Calculated properties

With PBEsol (partly with r²SCAN force constants) + T-matrix and Boltzmann transport, we obtain for a substitutional Ca impurity at the Si site in zinc-blende SiC (charge +1, 3 unpaired electrons, no free-carrier scattering, 1e20 defects/cm³) (remark: the same calculation in r2SCAN missed its lab check on dopants that give free carriers; the defect's scattering is probably a little low; leaves out scattering by the defect's spin or reorientation; may not be converged in the phonon mesh; from a small supercell, whose images affect the defect strongly) a phonon thermal conductivity at 200 K of 232 W/mK, a phonon thermal conductivity at 400 K of 144 W/mK and a phonon thermal conductivity at 600 K of 106 W/mK.
Calculations on a substitutional Au impurity at the In site in ZnInGaO4 (R3m) (ordered model, charge +2, no free-carrier scattering, 1e20 defects/cm³, averaged over directions) with r²SCAN + T-matrix and Boltzmann transport (remark: this method missed its lab check on dopants that give free carriers; the defect's scattering is probably a little low; the change in the bonds probably reaches beyond the atoms calculated; the real, disordered material conducts heat much less well) yield a phonon thermal conductivity at 200 K of 33.9 W/mK, a phonon thermal conductivity at 400 K of 15.2 W/mK and a phonon thermal conductivity at 600 K of 9.96 W/mK.
Calculations on Ga on Al's site in wurtzite AlN (P63mc) (neutral, 1e20 defects/cm³, averaged over directions) with HSE06 (partly with r²SCAN force constants) + T-matrix and Boltzmann transport (remark: the same calculation in r2SCAN missed its lab check) yield a phonon thermal conductivity at 200 K of 285 W/mK, a phonon thermal conductivity at 400 K of 138 W/mK and a phonon thermal conductivity at 600 K of 93.6 W/mK.
Calculations on a substitutional Fe atom in C (Fd-3m) (neutral, 1e20 defects/cm³) with PBEsol (partly with r²SCAN force constants) + T-matrix and Boltzmann transport (remark: the same calculation in r2SCAN missed its lab check; from a small supercell, whose images affect the defect strongly) yield a phonon thermal conductivity at 200 K of 1080 W/mK, a phonon thermal conductivity at 400 K of 536 W/mK and a phonon thermal conductivity at 600 K of 448 W/mK.
With HSE06 (partly with r²SCAN force constants) + T-matrix and Boltzmann transport, we obtain for Co on Si's site in diamond cubic Si (Fd-3m) (charge +1, no free-carrier scattering, 1e20 defects/cm³) (remark: the same calculation in r2SCAN missed its lab check on dopants that give free carriers; from a small supercell, whose images affect the defect strongly) a phonon thermal conductivity at 200 K of 144 W/mK, a phonon thermal conductivity at 400 K of 72.8 W/mK and a phonon thermal conductivity at 600 K of 50.2 W/mK.
With HSE06 (partly with r²SCAN force constants) + T-matrix and Boltzmann transport, we obtain for a substitutional Na impurity at the B site in cubic BN (charge -2, no free-carrier scattering, 1e20 defects/cm³) (remark: the same calculation in r2SCAN missed its lab check on dopants that give free carriers; the defect's scattering is probably a little low) a phonon thermal conductivity at 200 K of 639 W/mK, a phonon thermal conductivity at 400 K of 310 W/mK and a phonon thermal conductivity at 600 K of 259 W/mK.
Calculations on Ge on As's site in cubic BAs (F-43m) (charge -1, no free-carrier scattering, 1e20 defects/cm³) with HSE06 (partly with r²SCAN force constants) + T-matrix and Boltzmann transport (remark: the same calculation in r2SCAN missed its lab check on dopants that give free carriers; the change in the bonds probably reaches beyond the atoms calculated) yield a phonon thermal conductivity at 200 K of 1240 W/mK, a phonon thermal conductivity at 400 K of 690 W/mK and a phonon thermal conductivity at 600 K of 416 W/mK.
Calculations on a substitutional Mg impurity at the Ga site in corundum-type Ga2O3 (charge -1, no free-carrier scattering, 1e20 defects/cm³, averaged over directions) with r²SCAN + T-matrix and Boltzmann transport (remark: this method missed its lab check on dopants that give free carriers; the defect's scattering is probably a little low) yield a phonon thermal conductivity at 200 K of 26.8 W/mK, a phonon thermal conductivity at 400 K of 11.4 W/mK and a phonon thermal conductivity at 600 K of 7.42 W/mK.
Calculations on a substitutional Zr impurity at the Al site in alpha-Al2O3 (R-3c) (charge +1, no free-carrier scattering, 1e20 defects/cm³, averaged over directions) with PBEsol (partly with r²SCAN force constants) + T-matrix and Boltzmann transport (remark: the same calculation in r2SCAN missed its lab check on dopants that give free carriers; the defect's scattering is probably a little low) yield a phonon thermal conductivity at 200 K of 43.1 W/mK, a phonon thermal conductivity at 400 K of 20.0 W/mK and a phonon thermal conductivity at 600 K of 13.7 W/mK.
With HSE06 (partly with r²SCAN force constants) + T-matrix and Boltzmann transport, we obtain for a substitutional Pt impurity at the Mg site in MgO (Fm-3m) (neutral, 2 unpaired electrons, 1e20 defects/cm³) (remark: the same calculation in r2SCAN missed its lab check; leaves out scattering by the defect's spin or reorientation) a phonon thermal conductivity at 200 K of 51.4 W/mK, a phonon thermal conductivity at 400 K of 29.7 W/mK and a phonon thermal conductivity at 600 K of 20.0 W/mK.
With PBEsol (partly with r²SCAN force constants) + T-matrix and Boltzmann transport, we obtain for Ti on Ga's site in zinc-blende GaAs (F-43m) (charge +1, no free-carrier scattering, 1e20 defects/cm³) (remark: the same calculation in r2SCAN missed its lab check on dopants that give free carriers; the defect's scattering is probably a little low; from a small supercell, whose images affect the defect strongly) a phonon thermal conductivity at 200 K of 30.6 W/mK, a phonon thermal conductivity at 400 K of 17.1 W/mK and a phonon thermal conductivity at 600 K of 11.9 W/mK.
With PBEsol (partly with r²SCAN force constants) + T-matrix and Boltzmann transport, we obtain for a substitutional La impurity at the Ge site in zinc-blende Ge0.5Si0.5 (F-43m) (ordered model, charge -1, La relaxed off the site, like an interstitial beside a vacancy, no free-carrier scattering, 1e20 defects/cm³) (remark: the same calculation in r2SCAN missed its lab check on dopants that give free carriers; from a small supercell, whose images affect the defect strongly; the real, disordered material conducts heat much less well; rough, as an atom is too loosely held to be harmonic) a phonon thermal conductivity at 200 K of 24.9 W/mK, a phonon thermal conductivity at 400 K of 16.3 W/mK and a phonon thermal conductivity at 600 K of 13.1 W/mK.